{"formula": "Al12Pt7Sr2", "sg": "P-6, #174", "xc": "r²SCAN", "CIELAB lightness": 78, "a* (CIELAB colour)": 1, "colour coordinate b*": 8, "chroma in the CIE L*a*b* colour space": 8}